We ran r2SCAN meta-GGA on Bi_Si at the MoSi<sub>2</sub>(110)/Si(111) interface (impurity sheet density 1.95×10¹⁴ cm⁻²) (remark: a lone dopant may differ; an idealized interface; this method failed its lab check) and found that its shift of the electron barrier (doped less clean) is -0.12 eV.
We ran r2SCAN meta-GGA on Sb impurity on a mixed (Ge,Si) site at the interface between NiSi<sub>0.5</sub>Ge<sub>0.5</sub>(010) and Si<sub>0.5</sub>Ge<sub>0.5</sub>(001) (impurity sheet density 0.81×10¹⁴ cm⁻²) (remark: an idealized interface; this method failed its lab check) and found that its shift of the electron barrier (doped less clean) is -0.09 eV.
We ran r2SCAN meta-GGA on H_i at the Al(001)/Si(001) interface (impurity sheet density 0.42×10¹⁴ cm⁻²) (remark: an idealized interface; this method failed its lab check) and found that its shift of the electron barrier (doped less clean) is 0.00 eV.
When Pt substituting for Ti at the Ti<sub>5</sub>Si<sub>3</sub>(10-11)/Si(001) interface (impurity sheet density 1.69×10¹⁴ cm⁻²) is calculated with r2SCAN meta-GGA (remark: another sort of site lies lower; a nearly equal site gives another shift; an idealized interface; this method failed its lab check), the shift of the electron barrier (doped less clean) is 0.29 eV.
We ran HSE06 hybrid DFT on Pt-for-Ti substitution at the TiSi<sub>2</sub>(311)/Si(111) interface, TiSi<sub>2</sub> in the C54 phase (impurity sheet density 1.3×10¹⁴ cm⁻²) (remark: another sort of site lies lower; an idealized interface; the same calculation in r2SCAN failed its lab check) and found that its shift of the electron barrier (doped less clean) is 0.03 eV.
We ran r2SCAN meta-GGA on Al in place of Si at the interface of IrSi(001) on Si(111) (0.65×10¹⁴ per cm²) (remark: another sort of site lies lower; an idealized interface; this method failed its lab check) and found that its shift of the electron barrier (doped less clean) is 0.01 eV.
We ran HSE06 hybrid DFT on Ge in place of Ga or In at the interface of TiN(001) on In0.5Ga0.5As(001) (1.44×10¹⁴ per cm²) (remark: the Fermi level reaches a band edge; a coarse k-mesh; an idealized interface; the same calculation in r2SCAN failed its lab check on Si and Ge) and found that its shift of the electron barrier (doped less clean) is -0.08 eV.
When Pt in place of Co at the interface of CoSi2(110) on Si(110) (1.59×10¹⁴ per cm²) is calculated with r2SCAN meta-GGA (remark: an idealized interface; this method failed its lab check), the shift of the electron barrier (doped less clean) is -0.01 eV.
When In_Si at the TiSi(001)/Si(111) interface (impurity sheet density 0.49×10¹⁴ cm⁻²) is calculated with r2SCAN meta-GGA (remark: a nearly equal site gives another shift; an idealized interface; this method failed its lab check), the shift of the electron barrier (doped less clean) is 0.09 eV.
We ran HSE06 hybrid DFT on NiSi(001)/Si(001) interface with N substituted for Si (impurity sheet density 1.12×10¹⁴ cm⁻²) (remark: another sort of site lies lower; a nearly equal site gives another shift; a coarse k-mesh; this method puts another site lower; an idealized interface; the same calculation in r2SCAN failed its lab check) and found that its shift of the electron barrier (doped less clean) is -0.10 eV.
When C_Si at the TiSi(001)/Si(111) interface (impurity sheet density 1.95×10¹⁴ cm⁻²) is calculated with HSE06 hybrid DFT (remark: another sort of site lies lower; a lone dopant may differ; an idealized interface; the same calculation in r2SCAN failed its lab check), the shift of the electron barrier (doped less clean) is 0.00 eV.
We ran HSE06 hybrid DFT on CoSi<sub>2</sub>(111) contact to Si(111) in the type-B epitaxial orientation, with sulfur substituted for silicon at the interface (impurity sheet density 1.95×10¹⁴ cm⁻²) (remark: a lone dopant may differ; an idealized interface; the same calculation in r2SCAN failed its lab check) and found that its shift of the electron barrier (doped less clean) is -0.31 eV.
When B in place of Si at the interface of TaSi2(10-10) on Si(001) (1.12×10¹⁴ per cm²) is calculated with r2SCAN meta-GGA (remark: a nearly equal site gives another shift; an idealized interface; this method failed its lab check), the shift of the electron barrier (doped less clean) is 0.21 eV.
We ran HSE06 hybrid DFT on H interstitial at the Pt(311)/GaN(10-10) interface (impurity sheet density 2.02×10¹⁴ cm⁻²) (remark: a lone dopant may differ; an idealized interface; the same calculation in r2SCAN failed its lab check on Si and Ge) and found that its shift of the electron barrier (doped less clean) is -0.13 eV.
When Ge in place of Ga at the interface of ErAs(001) on GaAs(001), ending in As (0.78×10¹⁴ per cm²) is calculated with r2SCAN meta-GGA (remark: the Fermi level reaches a band edge; an idealized interface; this method failed its lab check on Si and Ge), the shift of the electron barrier (doped less clean) is -0.06 eV.
We ran r2SCAN meta-GGA on C in place of Si at the interface of NiSi(212) on Si(001) (1.69×10¹⁴ per cm²) (remark: another sort of site lies lower; an idealized interface; this method failed its lab check) and found that its shift of the electron barrier (doped less clean) is -0.01 eV.
We ran r2SCAN meta-GGA on substitutional B on the Si site at the C54-TiSi<sub>2</sub>(010)/Si(001) interface (impurity sheet density 1.35×10¹⁴ cm⁻²) (remark: another sort of site lies lower; an idealized interface; this method failed its lab check) and found that its shift of the electron barrier (doped less clean) is 0.21 eV.
When Cl interstitial at the C49-TiSi<sub>2</sub>(021)/Si(110) interface (impurity sheet density 1.19×10¹⁴ cm⁻²) is calculated with HSE06 hybrid DFT (remark: another sort of site lies lower; an idealized interface; the same calculation in r2SCAN failed its lab check), the shift of the electron barrier (doped less clean) is -0.13 eV.
When S_Si at the MoSi<sub>2</sub>(001)/Si(110) interface (impurity sheet density 1.59×10¹⁴ cm⁻²) is calculated with r2SCAN meta-GGA (remark: an idealized interface; this method failed its lab check), the shift of the electron barrier (doped less clean) is -0.14 eV.
We ran r2SCAN meta-GGA on substitutional Se on the Si site at the C54-TiSi<sub>2</sub>(311)/Si(111) interface (impurity sheet density 0.43×10¹⁴ cm⁻²) (remark: an idealized interface; this method failed its lab check) and found that its shift of the electron barrier (doped less clean) is -0.01 eV.
When P in place of Si at the interface of PdSi(001) on Si(111) (1.3×10¹⁴ per cm²) is calculated with HSE06 hybrid DFT (remark: a nearly equal site gives another shift; an idealized interface; the same calculation in r2SCAN failed its lab check), the shift of the electron barrier (doped less clean) is 0.05 eV.
When Al_Si substitutional impurity at the CoSi<sub>2</sub>(111)∥Si(111) interface, type-A orientation (impurity sheet density 1.95×10¹⁴ cm⁻²) is calculated with HSE06 hybrid DFT (remark: an idealized interface; the same calculation in r2SCAN failed its lab check), the shift of the electron barrier (doped less clean) is 0.02 eV.
When C impurity on the N site at the interface between HfN(111) and GaN(0001) (impurity sheet density 2.85×10¹⁴ cm⁻²) is calculated with HSE06 hybrid DFT (remark: carriers limit the shift; a lone dopant may differ; an idealized interface; the same calculation in r2SCAN failed its lab check on Si and Ge), the shift of the electron barrier (doped less clean) is 0.12 eV.
We ran HSE06 hybrid DFT on S substituting for C at the Mo(110)/4H-SiC(0001) interface (impurity sheet density 1.22×10¹⁴ cm⁻²) (remark: a lone dopant may differ; an idealized interface; the same calculation in r2SCAN failed its lab check on Si and Ge) and found that its shift of the electron barrier (doped less clean) is -0.25 eV.